Computed values

[r2SCAN] ordered MgTe0.25Se0.75 in R3m, -3% biaxial strain in the (0001) plane: electron band mass = 0.22 m0